Q: What does BEEF-vdW give for a (110)-oriented surface of cubic K2NaZnF6 (space group No. 225) (t_film = 11.7 Å) (remark: doubtful: it includes the strain energy of another functional's geometry)?
A: The surface formation energy is 0.52 J/m².

Q: What does GGA-PBEsol give for a (101)-oriented surface of tetragonal PdAuIn4 (space group No. 123) (t_film = 14.9 Å)?
A: The surface formation energy is 0.79 J/m².

Task: estimate the GGA-PBEsol result for a (100)-oriented surface of tetragonal Cs2MoOF5 (space group No. 107) (t_film = 9.7 Å).
Answer: surface formation energy 0.12 J/m²

Task: estimate the PET-OMat-S (machine-learned potential) result for a (100)-oriented surface of tetragonal BaSc2As2 (space group No. 139) (t_film = 6.6 Å).
Answer: surface formation energy 0.85 J/m²

Q: What does SevenNet-0+D3(BJ) (machine-learned potential) give for the (11-20) surface of LiBa2AgP2 (space group P-6m2) (8.9 Å film)?
A: The surface formation energy is 0.85 J/m².

Q: What does PET-OMat-S (machine-learned potential) give for the (100) surface of MnPt7Si2 (space group I4/mmm) (7.9 Å film) (remark: not the ground state)?
A: The surface formation energy is 1.73 J/m².

Q: What does SG4 give for a (100)-oriented surface of orthorhombic BaCaCdAsBi (space group No. 36) (t_film = 9.1 Å) (remark: doubtful: it includes the strain energy of another functional's geometry)?
A: The surface formation energy is 0.66 J/m².

Task: estimate the GGA-PBEsol result for a (100)-oriented surface of tetragonal CuCd2InS4 (space group No. 121) (t_film = 14.1 Å).
Answer: surface formation energy 0.94 J/m²

Task: estimate the vdW-DF-C09 result for a (110)-oriented surface of tetragonal CaZr4Zn5 (space group No. 123) (t_film = 9.5 Å) (remark: doubtful: it includes the strain energy of another functional's geometry).
Answer: surface formation energy 1.86 J/m²

Q: What does HSE12 give for a (110)-oriented surface of cubic Ba2PoMnO6 (space group No. 225) (t_film = 5.8 Å) (remark: not the ground state; doubtful: it includes the strain energy of another functional's geometry)?
A: The surface formation energy is 0.79 J/m².

Task: estimate the TM result for a (110)-oriented surface of monoclinic Pd8Si2S (space group No. 12) (t_film = 3.8 Å) (remark: doubtful: it includes the strain energy of another functional's geometry).
Answer: surface formation energy 1.79 J/m²

Q: What does r²SCAN give for a (100)-oriented surface of tetragonal Ta2RuPt (space group No. 139) (t_film = 8.1 Å)?
A: The surface formation energy is 2.97 J/m².